Al3LaSi (space group I4mm), neutral Al vacancy (4-fold site), 25-atom supercell / PBEsol / density of states N(E) averaged over approximately E_F ± 0.4 eV 0.476 states/eV per atom
Ir2PdSi2 (space group P4/mbm) / rev-vdW-DF2 / density of states N(E) averaged over approximately E_F ± 0.4 eV 0.349 states/eV per atom
Cu2GeS3 (space group Imm2), Se substituting for Ge, 1 out of 5 / HSE12s (remark: doubtful: the average over energy may be far from the value at the Fermi level itself, and can even change the other way) / density of states N(E) averaged over approximately E_F ± 0.4 eV 0.021 states/eV per atom
Al4AgYGe2 (space group R-3m) / HSE06 / density of states N(E) averaged over approximately E_F ± 0.4 eV 0.186 states/eV per atom
Cu3TiS4 (space group P-43m) / SOGGA / density of states N(E) averaged over approximately E_F ± 0.4 eV 0.688 states/eV per atom
AuV6Si (space group Pm-3), neutral Au-on-Si antisite, 32-atom supercell / r2SCAN+D3(BJ) / density of states N(E) averaged over approximately E_F ± 0.4 eV 1.116 states/eV per atom / net spin magnetization integrated over the cell 0.000 μB / maximum local spin moment 0.000 μB
isoferroplatinum (Pt3Fe), Sc substituting for Fe, 1 out of 8 / r²SCAN (remark: not the ground state) / density of states N(E) averaged over approximately E_F ± 0.4 eV 0.719 states/eV per atom / degree of spin polarisation around E_F -23.60 % / net spin magnetization integrated over the cell 34.45 μB / maximum local spin moment 3.625 μB
Hf5Si3 (space group P-31m), Ba substituting for Hf (15-fold site), 1 in 30 / PBEsol / density of states N(E) averaged over approximately E_F ± 0.4 eV 0.523 states/eV per atom
Ce2Si7 (space group Cmmm), Ga substituting for Si (4-fold site), 1 out of 28 / HSE06 / density of states N(E) averaged over approximately E_F ± 0.4 eV 0.553 states/eV per atom
La2Ti13Se12 (space group P1), close pair / HSE06 (remark: doubtful: the cells may differ in a second way, such as a distortion that only some of them made, so their differences needn't come from the stated change) / density of states N(E) averaged over approximately E_F ± 0.4 eV 0.548 states/eV per atom
Ti4AlSiC2 (space group P-6m2), Hf substituting for Ti (site 1 of 2), 1 in 16 / PBEsol / density of states N(E) averaged over approximately E_F ± 0.4 eV 0.391 states/eV per atom
AlPt4Sc2Ge (space group Amm2) / LDA / density of states N(E) averaged over approximately E_F ± 0.4 eV 0.324 states/eV per atom
ScY4Se7 (space group Cm) / LDA / density of states N(E) averaged over approximately E_F ± 0.4 eV 0.252 states/eV per atom
Hf3Ge (space group P1), Ga substituting for Ge, 1 out of 8 / BEEF-vdW / density of states N(E) averaged over approximately E_F ± 0.4 eV 0.902 states/eV per atom
Nb4VC2N3 (space group P3m1) / GAM / density of states N(E) averaged over approximately E_F ± 0.4 eV 0.526 states/eV per atom
TaTiCrC3 (space group Cm), neutral Ta vacancy (site 1 of 2), 24-atom supercell / PBEsol / density of states N(E) averaged over approximately E_F ± 0.4 eV 0.430 states/eV per atom / net spin magnetization integrated over the cell 0.000 μB / maximum local spin moment 0.000 μB